DFT results

rev-vdW-DF2 run on SnSe (Cc) finished: calculated band gap Eg = 0.45 eV; vs measured: SnSe (orthorhombic, Pnma): band gap = 0.9 eV
rev-vdW-DF2 run on In2Sb2SeS (Pm) finished: calculated band gap Eg = 0.81 eV
r2SCAN run on Nb6WPd (I4/mmm), (100) surface, 4.6 Å film finished: calculated band gap Eg = 0.00 eV
HSE06 run on ThAsS (P4/nmm, no. 129), (101) face, film thickness 10.7 Å finished: calculated band gap Eg = 0.00 eV